unsupported 5-cation-layer HfO2 (100) slab cleaved from the cubic Fm-3m phase, bare surfaces, constrained to its original symmetry by HSE06 on r2SCAN+rVV10 geometries (remark: this method missed its lab check; keeps its phase only while its symmetry is held; the k-mesh can miss a band edge) → mean bulk-based ionization potential (IP) of the top and bottom surfaces 8.81 eV
free-standing (001) slab of monoclinic (P21/c) Hf0.5Zr0.5O2 with 6 cation layers, hafnium planes alternating with zirconium planes, each surface carrying 2 NH in place of 2 O per 27 Å² cell by r2SCAN+rVV10 (remark: not checked against measurements; sensitive to the arrangement of H; the k-mesh can miss a band edge) → ionisation energy on the higher-vacuum-level side 5.94 eV, ionization energy of the surface with the lower vacuum level 5.52 eV, electron affinity (EA) at the higher-vacuum-level face 2.42 eV, electron affinity Eea of the termination with the lower vacuum energy 2.00 eV, calculated electronic band gap (counting any surface states) 3.52 eV
free-standing ZrO2 slab (parent phase: polar orthorhombic Pca21, orientation: (010), cation layers: 6), polar axis along c, 2 O per surface replaced by 2 F each, per 27 Å² cell by HSE06 on r2SCAN+rVV10 geometries (remark: not checked against measurements; it may have no barrier to the lower form; only metastable; the k-mesh can miss a band edge) → ionisation energy on the higher-vacuum-level side 10.55 eV, ionization energy of the surface with the lower vacuum level 8.59 eV, electron affinity (EA) at the higher-vacuum-level face 5.11 eV, electron affinity Eea of the termination with the lower vacuum energy 3.15 eV, calculated electronic band gap (counting any surface states) 5.44 eV